Calculated properties

In₀.₆₂₅Al₀.₀₆₂₅Ga₀.₃₁₂₅P/AlP₀.₄₃₇₅As₀.₅₆₂₅ interface, (001) orientation, at the in-plane lattice constant of GaAs
functional: HSE06+SOC
conduction band offset of AlP0.4375As0.5625 with respect to In0.625Al0.0625Ga0.3125P: -0.159 eV
valence band offset of In0.625Al0.0625Ga0.3125P with respect to AlP0.4375As0.5625: 0.235 eV
calculated E_g(In₀.₆₂₅Al₀.₀₆₂₅Ga₀.₃₁₂₅P): 1.837 eV
calculated E_g(AlP0.4375As0.5625): 1.914 eV